hexagonal Au9 Bi1 Ga2 (space group P6/mmm), Zn substitutional on Ga, 1 out of 6 by r2SCAN -> lattice constant a 8.812 Å, lattice constant c 3.312 Å, mean distance from the doped site to its 9 nearest neighbours 2.696 Å, change in volume per atom -0.229 %
rhombohedral Al1 Ga3 In2 N6 (space group R3), P substitutional on N (site 4 of 4), 1 out of 12 by r2SCAN -> lattice constant a 5.801 Å, lattice constant c 16.24 Å, mean distance from the doped site to its 4 nearest neighbours 2.300 Å, change in volume per atom 4.796 %
In3Al2Sb5 (space group Cm) by r2SCAN -> lattice constant a 7.834 Å, lattice constant b 22.61 Å, lattice constant c 4.531 Å
MgTiF6 (space group R-3) by r2SCAN (remark: doubtful: the cell may not be fully relaxed) -> lattice constant a 5.423 Å, lattice constant c 13.31 Å
monoclinic mercury selenide (space group Cm) by r2SCAN -> lattice constant a 7.581 Å, lattice constant b 4.380 Å, lattice constant c 11.04 Å, density 7.810 g/cm³, mean distance to the nearest neighbour 2.681 Å, mean distance from Se to its 4 nearest neighbours 2.683 Å; vs expt.: HgSe (tiemannite, F-43m): density 8.26 g/cm³ (given as specific gravity of mineral)
PbBrI (space group Pnma), In substituting for Pb, 1 in 8 by r2SCAN -> lattice constant a 8.958 Å, lattice constant b 4.450 Å, lattice constant c 10.90 Å, mean distance from the doped site to its 8 nearest neighbours 3.398 Å, change in volume per atom 0.686 %
β-MgMoO4 (space group C2/m) by r2SCAN -> lattice constant a 10.28 Å, lattice constant b 9.258 Å, lattice constant c 7.041 Å, β of the conventional cell 107.3 °
tetragonal Al4 Au3 Sb1 Sr2 (space group P4̄m2), Zn substitutional on Au (4-fold site), 1 out of 12 by r2SCAN -> lattice constant a 4.544 Å, lattice constant c 10.74 Å, mean distance from the doped site to its 4 nearest neighbours 2.827 Å, change in volume per atom 0.166 %
Pd2F5 (space group P-1), S substituting for F (site 2 of 3), 1 in 20 by PBEsol -> lattice constant a 5.033 Å, lattice constant b 5.937 Å, lattice constant c 7.054 Å, mean distance from the doped site to its 2 nearest neighbours 2.154 Å, change in volume per atom 1.297 %
Co5Pt2Ni (space group R3m), Cu substituting for Co (site 3 of 5), 5% Cu by r2SCAN (remark: doubtful: the k-mesh, or the interpolation on it, may be too coarse) -> lattice constant a 2.610 Å, lattice constant c 49.97 Å
L12 VRh₃, Sb substitutional on vanadium, 1 out of 8 by r2SCAN -> lattice constant a 3.793 Å, mean distance from the doped site to its 12 nearest neighbours 2.751 Å, change in volume per atom 1.540 %
monoclinic Cd3 Pb1 S4 (space group Pm) by HSE06 -> lattice constant a 7.082 Å, lattice constant b 4.201 Å, lattice constant c 7.436 Å
monoclinic Cu5 Ni6 Ta1 (space group P2/m) by r2SCAN -> lattice constant a 4.274 Å, lattice constant b 5.213 Å, lattice constant c 6.157 Å
MgZrZnSn (space group P-1) by PBEsol -> lattice constant a 4.147 Å, lattice constant b 4.247 Å, lattice constant c 4.340 Å, density 6.509 g/cm³, mean distance to the nearest neighbour 2.967 Å, mean distance from Zr to its 12 nearest neighbours 3.002 Å
NbRuCo4 (space group F-43m), Ir substituting for Co, 1 in 16 by r2SCAN -> lattice constant a 6.707 Å, mean distance from the doped site to its 6 nearest neighbours 2.446 Å, change in volume per atom 1.935 %
trigonal Ag1 Cu1 Mg3 Y3 Zn1 (space group P3), Sn substitutional on Zn, 1 out of 6 by r2SCAN -> lattice constant a 7.554 Å, lattice constant c 4.128 Å, mean distance from the doped site to its 9 nearest neighbours 3.086 Å, change in volume per atom 0.656 %
Zr3IrRhAuZn3 (space group P3) by r2SCAN -> lattice constant a 7.335 Å, lattice constant c 3.325 Å
cubic Cr1 Ir3 (space group Pm3̄m), Au substitutional on Ir, 1 out of 24 by r2SCAN -> lattice constant a 3.815 Å, mean distance from the doped site to its 12 nearest neighbours 2.740 Å, change in volume per atom 0.734 %
tetragonal Pb1 S5 Sr4 (space group I4/mmm) by HSE06 -> lattice constant a 4.257 Å, lattice constant c 30.14 Å, density 4.366 g/cm³, mean distance to the nearest neighbour 3.002 Å, shortest distance between two atoms 2.985 Å
Pd2Si (space group Fm-3m), Al substituting for Si, 1 in 8 by r2SCAN -> lattice constant a 5.693 Å, mean distance from the doped site to its 8 nearest neighbours 2.508 Å, change in volume per atom 0.426 %
orthorhombic Ga2 In1 N3 (space group Pmn2₁), Sn substitutional on In, 1 out of 4 by r2SCAN -> lattice constant a 3.294 Å, lattice constant b 10.05 Å, lattice constant c 4.647 Å, mean distance from the doped site to its 4 nearest neighbours 2.100 Å, change in volume per atom 0.853 %
hexagonal Cu1 Te2 Zr6 (space group P6̄2m) by r2SCAN -> lattice constant a 7.657 Å, lattice constant c 3.815 Å, density 7.424 g/cm³, mean distance to the nearest neighbour 2.839 Å, shortest distance between two atoms 2.647 Å
monoclinic Bi3 In1 Se6 (space group P2₁/m) by r2SCAN -> lattice constant a 12.51 Å, lattice constant b 4.164 Å, lattice constant c 12.73 Å, β of the conventional cell 100.9 °
TiV5Sn2 (space group P-4m2), Al substituting for Sn, 1 in 8 by r2SCAN -> lattice constant a 4.998 Å, lattice constant c 4.903 Å, mean distance from the doped site to its 12 nearest neighbours 2.690 Å, change in volume per atom -0.982 %